the gas-phase ligand exchange Hf(N(CH3)2)3Cp + Zn(C2H5)2 → Hf(N(CH3)2)2(C2H5)Cp + Zn(N(CH3)2)(C2H5) by collision-limit rate theory on PBE0-D3(BJ)//ωB97X-D3(BJ) (remark: not checked against measurements; no saddle was found, and the real rate may be far lower; one step's saddle wasn't found in DFT) -> log10 of the upper-bound bimolecular rate constant in cm³/(molecule·s) at 100 °C (high-pressure limit) -18.4, log10 of the upper-bound bimolecular rate constant in cm³/(molecule·s) at 200 °C (high-pressure limit) -16.4, log10 of the upper-bound bimolecular rate constant in cm³/(molecule·s) at 300 °C (high-pressure limit) -15.1, log10 of the upper-bound bimolecular rate constant in cm³/(molecule·s) at 400 °C (high-pressure limit) -14.2
protonolysis reaction RhHCl2(g) + H2(g) → RhH2Cl(g) + HCl(g) by collision-limit rate theory on r²SCAN-D4//ωB97X-D3(BJ) (remark: the same calculation in ωB97M-V missed its lab check on rates; no saddle was found, and the real rate may be far lower; one step's saddle wasn't found in DFT; the pair may lose H2 instead; needs a change of spin, so may be far slower) -> log10 k (upper bound, k in cm³ molecule⁻¹ s⁻¹, singlet path, high-pressure limit, 100 °C) -14.9, log10 k (upper bound, k in cm³ molecule⁻¹ s⁻¹, singlet path, high-pressure limit, 200 °C) -13.6, log10 k (upper bound, k in cm³ molecule⁻¹ s⁻¹, singlet path, high-pressure limit, 300 °C) -12.7, log10 k (upper bound, k in cm³ molecule⁻¹ s⁻¹, singlet path, high-pressure limit, 400 °C) -12.1
the gas-phase ligand exchange Ti(N(CH3)2)2Cl2 + AlCl3 → Ti(N(CH3)2)Cl3 + Al(N(CH3)2)Cl2 by collision-limit rate theory on PBE0-D3(BJ)//ωB97X-D3(BJ) (remark: not checked against measurements; no saddle was found, and the real rate may be far lower; the pair may be trapped as a complex) -> log10 of the upper-bound bimolecular rate constant in cm³/(molecule·s) at 100 °C (high-pressure limit) -10.0, log10 of the upper-bound bimolecular rate constant in cm³/(molecule·s) at 200 °C (high-pressure limit) -9.9, log10 of the upper-bound bimolecular rate constant in cm³/(molecule·s) at 300 °C (high-pressure limit) -9.9, log10 of the upper-bound bimolecular rate constant in cm³/(molecule·s) at 400 °C (high-pressure limit) -9.8
gas-phase ligand-exchange reaction TiH2F2 + AlH3 → TiH3F + AlH2F by collision-limit rate theory on CCSD(T)//ωB97X-D3(BJ) (remark: not checked against measurements; no saddle was found, and the real rate may be far lower; the pair may be trapped as a complex) -> log10 of the upper-bound bimolecular rate constant in cm³/(molecule·s) at 100 °C (high-pressure limit) -15.1, log10 of the upper-bound bimolecular rate constant in cm³/(molecule·s) at 200 °C (high-pressure limit) -13.7, log10 of the upper-bound bimolecular rate constant in cm³/(molecule·s) at 300 °C (high-pressure limit) -12.8, log10 of the upper-bound bimolecular rate constant in cm³/(molecule·s) at 400 °C (high-pressure limit) -12.2
protonolysis reaction Ru(CH3O)F4(g) + CH3OH(g) → Ru(CH3O)2F3(g) + HF(g) by collision-limit rate theory on CCSD(T)//ωB97X-D3(BJ) (remark: the same calculation in ωB97M-V missed its lab check on rates; no saddle was found, and the real rate may be far lower; a ground state's spin is unsure; needs a change of spin, so may be far slower) -> log10 of an upper bound on the rate constant in cm³ molecule⁻¹ s⁻¹ (100 °C, quartet path, high-pressure limit) -9.4, log10 of an upper bound on the rate constant in cm³ molecule⁻¹ s⁻¹ (200 °C, quartet path, high-pressure limit) -9.3, log10 of an upper bound on the rate constant in cm³ molecule⁻¹ s⁻¹ (300 °C, quartet path, high-pressure limit) -9.3, log10 of an upper bound on the rate constant in cm³ molecule⁻¹ s⁻¹ (400 °C, quartet path, high-pressure limit) -9.3
protonolysis reaction AlF3(g) + CH3SH(g) → Al(CH3S)F2(g) + HF(g) by collision-limit rate theory on CCSD(T)//ωB97X-D3(BJ) (remark: the same calculation in ωB97M-V missed its lab check on rates; no saddle was found, and the real rate may be far lower) -> log10 of the upper-bound bimolecular rate constant in cm³/(molecule·s) at 100 °C (high-pressure limit) -20.1, log10 of the upper-bound bimolecular rate constant in cm³/(molecule·s) at 200 °C (high-pressure limit) -17.9, log10 of the upper-bound bimolecular rate constant in cm³/(molecule·s) at 300 °C (high-pressure limit) -16.4, log10 of the upper-bound bimolecular rate constant in cm³/(molecule·s) at 400 °C (high-pressure limit) -15.4
gas-phase ligand-exchange reaction InHCl2 + BH3 → InH2Cl + BH2Cl by collision-limit rate theory on CCSD(T)//ωB97X-D3(BJ) (remark: not checked against measurements; no saddle was found, and the real rate may be far lower) -> log10 of the upper-bound bimolecular rate constant in cm³/(molecule·s) at 100 °C (high-pressure limit) -10.6, log10 of the upper-bound bimolecular rate constant in cm³/(molecule·s) at 200 °C (high-pressure limit) -10.2, log10 of the upper-bound bimolecular rate constant in cm³/(molecule·s) at 300 °C (high-pressure limit) -10.0, log10 of the upper-bound bimolecular rate constant in cm³/(molecule·s) at 400 °C (high-pressure limit) -9.8
protonolysis reaction TaH3I2(g) + H2(g) → TaH4I(g) + HI(g) by collision-limit rate theory on ωB97M-V//ωB97X-D3(BJ) (remark: this method missed its lab check on rates; no saddle was found, and the real rate may be far lower) -> log10 of the upper-bound bimolecular rate constant in cm³/(molecule·s) at 100 °C (high-pressure limit) -32.1, log10 of the upper-bound bimolecular rate constant in cm³/(molecule·s) at 200 °C (high-pressure limit) -27.0, log10 of the upper-bound bimolecular rate constant in cm³/(molecule·s) at 300 °C (high-pressure limit) -23.6, log10 of the upper-bound bimolecular rate constant in cm³/(molecule·s) at 400 °C (high-pressure limit) -21.3
gas-phase ligand-exchange reaction TaF5 + Ga(CH3)3 → Ta(CH3)F4 + Ga(CH3)2F by collision-limit rate theory on PBE0-D3(BJ)//ωB97X-D3(BJ) (remark: not checked against measurements; no saddle was found, and the real rate may be far lower) -> log10 of the upper-bound bimolecular rate constant in cm³/(molecule·s) at 100 °C (high-pressure limit) -13.2, log10 of the upper-bound bimolecular rate constant in cm³/(molecule·s) at 200 °C (high-pressure limit) -12.1, log10 of the upper-bound bimolecular rate constant in cm³/(molecule·s) at 300 °C (high-pressure limit) -11.5, log10 of the upper-bound bimolecular rate constant in cm³/(molecule·s) at 400 °C (high-pressure limit) -11.0
the gas-phase ligand exchange Co(CH2CHCH2)(CO)3 + AlI3 → CoI(CO)3 + Al(CH2CHCH2)I2 by collision-limit rate theory on PBE0-D3(BJ)//ωB97X-D3(BJ) (remark: not checked against measurements; no saddle was found, and the real rate may be far lower; needs a change of spin, so may be far slower; another path, which needs no crossing of spins, may set the rate) -> upper bound on log10(k∞/cm³ molecule⁻¹ s⁻¹) on the triplet surface at 100 °C -11.2, upper bound on log10(k∞/cm³ molecule⁻¹ s⁻¹) on the triplet surface at 200 °C -10.3, upper bound on log10(k∞/cm³ molecule⁻¹ s⁻¹) on the triplet surface at 300 °C -9.9, upper bound on log10(k∞/cm³ molecule⁻¹ s⁻¹) on the triplet surface at 400 °C -9.7
the gas-phase protolysis Hf(NH2)3Cl + NH3 → Hf(NH2)4 + HCl by collision-limit rate theory on PW6B95-D3(BJ)//ωB97X-D3(BJ) (remark: the same calculation in ωB97M-V missed its lab check on rates; no saddle was found, and the real rate may be far lower) -> log10 of the upper-bound bimolecular rate constant in cm³/(molecule·s) at 100 °C (high-pressure limit) -25.0, log10 of the upper-bound bimolecular rate constant in cm³/(molecule·s) at 200 °C (high-pressure limit) -21.6, log10 of the upper-bound bimolecular rate constant in cm³/(molecule·s) at 300 °C (high-pressure limit) -19.3, log10 of the upper-bound bimolecular rate constant in cm³/(molecule·s) at 400 °C (high-pressure limit) -17.7
protonolysis reaction MoO(NH2)Cl3(g) + NH3(g) → MoO(NH2)2Cl2(g) + HCl(g) by collision-limit rate theory on r²SCAN-D4//ωB97X-D3(BJ) (remark: the same calculation in ωB97M-V missed its lab check on rates; no saddle was found, and the real rate may be far lower; a second search found a slower path, over a saddle) -> log10 of the upper-bound bimolecular rate constant in cm³/(molecule·s) at 100 °C (high-pressure limit) -13.4, log10 of the upper-bound bimolecular rate constant in cm³/(molecule·s) at 200 °C (high-pressure limit) -12.7, log10 of the upper-bound bimolecular rate constant in cm³/(molecule·s) at 300 °C (high-pressure limit) -12.2, log10 of the upper-bound bimolecular rate constant in cm³/(molecule·s) at 400 °C (high-pressure limit) -11.8
formation of W(GeH2Br)Br4 from WBr5 and GeH2 via gas-phase insertion by collision theory for hard spheres 5 Å across (remark: not checked against measurements; no saddle was found, and the real rate may be far lower; may be far slower at low pressure) -> log10 of the upper-bound bimolecular rate constant in cm³/(molecule·s) at 100 °C (high-pressure limit) -9.6, log10 of the upper-bound bimolecular rate constant in cm³/(molecule·s) at 200 °C (high-pressure limit) -9.5, log10 of the upper-bound bimolecular rate constant in cm³/(molecule·s) at 300 °C (high-pressure limit) -9.5, log10 of the upper-bound bimolecular rate constant in cm³/(molecule·s) at 400 °C (high-pressure limit) -9.4
protonolysis reaction InF2I(g) + HI(g) → InFI2(g) + HF(g) by collision theory for hard spheres 5 Å across (remark: not checked against measurements; no saddle was found, and the real rate may be far lower) -> log10 of the upper-bound bimolecular rate constant in cm³/(molecule·s) at 100 °C (high-pressure limit) -9.6, log10 of the upper-bound bimolecular rate constant in cm³/(molecule·s) at 200 °C (high-pressure limit) -9.6, log10 of the upper-bound bimolecular rate constant in cm³/(molecule·s) at 300 °C (high-pressure limit) -9.5, log10 of the upper-bound bimolecular rate constant in cm³/(molecule·s) at 400 °C (high-pressure limit) -9.5
gas-phase abstraction Pt(CH3)3Cp + F → Pt(CH2)(CH3)2Cp + HF by collision theory for hard spheres 5 Å across (remark: not checked against measurements; no saddle was found, and the real rate may be far lower) -> log10 of the upper-bound bimolecular rate constant in cm³/(molecule·s) at 100 °C (high-pressure limit) -9.3, log10 of the upper-bound bimolecular rate constant in cm³/(molecule·s) at 200 °C (high-pressure limit) -9.2, log10 of the upper-bound bimolecular rate constant in cm³/(molecule·s) at 300 °C (high-pressure limit) -9.2, log10 of the upper-bound bimolecular rate constant in cm³/(molecule·s) at 400 °C (high-pressure limit) -9.2
the gas-phase protolysis RhH2Cl + H2 → RhH3 + HCl by collision-limit rate theory on PW6B95-D3(BJ)//ωB97X-D3(BJ) (remark: the same calculation in ωB97M-V missed its lab check on rates; no saddle was found, and the real rate may be far lower) -> log10 of the upper-bound bimolecular rate constant in cm³/(molecule·s) at 100 °C (high-pressure limit) -13.0, log10 of the upper-bound bimolecular rate constant in cm³/(molecule·s) at 200 °C (high-pressure limit) -12.1, log10 of the upper-bound bimolecular rate constant in cm³/(molecule·s) at 300 °C (high-pressure limit) -11.5, log10 of the upper-bound bimolecular rate constant in cm³/(molecule·s) at 400 °C (high-pressure limit) -11.1
gas-phase reaction Al(CH3CH(CH3)O)(CH3)2 + B(OH)(OSiH3)2 → Al(OB(OSiH3)2)(CH3)2 + CH3CH(CH3)OH, second reactant: a molecular model of boron's hydroxyl; surface modeled: silica by collision theory for hard spheres 5 Å across (remark: not checked against measurements; no saddle was found, and the real rate may be far lower) -> log10 of the upper-bound bimolecular rate constant in cm³/(molecule·s) at 100 °C (high-pressure limit) -9.5, log10 of the upper-bound bimolecular rate constant in cm³/(molecule·s) at 200 °C (high-pressure limit) -9.5, log10 of the upper-bound bimolecular rate constant in cm³/(molecule·s) at 300 °C (high-pressure limit) -9.5, log10 of the upper-bound bimolecular rate constant in cm³/(molecule·s) at 400 °C (high-pressure limit) -9.4
the gas-phase protolysis SnCl2 + CH3CH(CH3)OH → Sn(CH3CH(CH3)O)Cl + HCl by collision-limit rate theory on PW6B95-D3(BJ)//ωB97X-D3(BJ) (remark: the same calculation in ωB97M-V missed its lab check on rates; no saddle was found, and the real rate may be far lower) -> log10 of the upper-bound bimolecular rate constant in cm³/(molecule·s) at 100 °C (high-pressure limit) -18.0, log10 of the upper-bound bimolecular rate constant in cm³/(molecule·s) at 200 °C (high-pressure limit) -16.5, log10 of the upper-bound bimolecular rate constant in cm³/(molecule·s) at 300 °C (high-pressure limit) -15.5, log10 of the upper-bound bimolecular rate constant in cm³/(molecule·s) at 400 °C (high-pressure limit) -14.8
protonolysis reaction ScBr2Cl(g) + HCl(g) → ScBrCl2(g) + HBr(g) by collision-limit rate theory on r²SCAN-D4//ωB97X-D3(BJ) (remark: the same calculation in ωB97M-V missed its lab check on rates; no saddle was found, and the real rate may be far lower) -> log10 of the upper-bound bimolecular rate constant in cm³/(molecule·s) at 100 °C (high-pressure limit) -9.7, log10 of the upper-bound bimolecular rate constant in cm³/(molecule·s) at 200 °C (high-pressure limit) -9.7, log10 of the upper-bound bimolecular rate constant in cm³/(molecule·s) at 300 °C (high-pressure limit) -9.6, log10 of the upper-bound bimolecular rate constant in cm³/(molecule·s) at 400 °C (high-pressure limit) -9.6
the gas-phase ligand exchange ScH2Cl + AlH3 → ScH3 + AlH2Cl by collision-limit rate theory on PW6B95-D3(BJ)//ωB97X-D3(BJ) (remark: not checked against measurements; no saddle was found, and the real rate may be far lower; the pair may be trapped as a complex) -> log10 of the upper-bound bimolecular rate constant in cm³/(molecule·s) at 100 °C (high-pressure limit) -19.3, log10 of the upper-bound bimolecular rate constant in cm³/(molecule·s) at 200 °C (high-pressure limit) -17.1, log10 of the upper-bound bimolecular rate constant in cm³/(molecule·s) at 300 °C (high-pressure limit) -15.7, log10 of the upper-bound bimolecular rate constant in cm³/(molecule·s) at 400 °C (high-pressure limit) -14.7
gas-phase ligand-exchange reaction SnCl2 + AlH(CH3)2 → SnHCl + Al(CH3)2Cl by collision theory for hard spheres 5 Å across (remark: not checked against measurements; no saddle was found, and the real rate may be far lower) -> log10 of the upper-bound bimolecular rate constant in cm³/(molecule·s) at 100 °C (high-pressure limit) -9.5, log10 of the upper-bound bimolecular rate constant in cm³/(molecule·s) at 200 °C (high-pressure limit) -9.4, log10 of the upper-bound bimolecular rate constant in cm³/(molecule·s) at 300 °C (high-pressure limit) -9.4, log10 of the upper-bound bimolecular rate constant in cm³/(molecule·s) at 400 °C (high-pressure limit) -9.4
gas-phase ligand-exchange reaction HfH3F + AlH3 → HfH4 + AlH2F by collision-limit rate theory on PW6B95-D3(BJ)//ωB97X-D3(BJ) (remark: not checked against measurements; no saddle was found, and the real rate may be far lower; the pair may be trapped as a complex) -> log10 of the upper-bound bimolecular rate constant in cm³/(molecule·s) at 100 °C (high-pressure limit) -18.7, log10 of the upper-bound bimolecular rate constant in cm³/(molecule·s) at 200 °C (high-pressure limit) -16.7, log10 of the upper-bound bimolecular rate constant in cm³/(molecule·s) at 300 °C (high-pressure limit) -15.4, log10 of the upper-bound bimolecular rate constant in cm³/(molecule·s) at 400 °C (high-pressure limit) -14.4
gas-phase ligand-exchange reaction HfH2I2 + BH3 → HfH3I + BH2I by collision-limit rate theory on CCSD(T)//ωB97X-D3(BJ) (remark: not checked against measurements; no saddle was found, and the real rate may be far lower; one step's saddle wasn't found in DFT; the pair may be trapped as a complex) -> log10 of the upper-bound bimolecular rate constant in cm³/(molecule·s) at 100 °C (high-pressure limit) -27.6, log10 of the upper-bound bimolecular rate constant in cm³/(molecule·s) at 200 °C (high-pressure limit) -23.6, log10 of the upper-bound bimolecular rate constant in cm³/(molecule·s) at 300 °C (high-pressure limit) -20.9, log10 of the upper-bound bimolecular rate constant in cm³/(molecule·s) at 400 °C (high-pressure limit) -19.0
reaction of Zr(N(CH3)2)4 with AlH3 in the gas phase to give ZrH(N(CH3)2)3 and AlH2(N(CH3)2) by collision-limit rate theory on PW6B95-D3(BJ)//ωB97X-D3(BJ) (remark: not checked against measurements; no saddle was found, and the real rate may be far lower; the pair may be trapped as a complex) -> log10 of the upper-bound bimolecular rate constant in cm³/(molecule·s) at 100 °C (high-pressure limit) -9.4, log10 of the upper-bound bimolecular rate constant in cm³/(molecule·s) at 200 °C (high-pressure limit) -9.3, log10 of the upper-bound bimolecular rate constant in cm³/(molecule·s) at 300 °C (high-pressure limit) -9.3, log10 of the upper-bound bimolecular rate constant in cm³/(molecule·s) at 400 °C (high-pressure limit) -9.3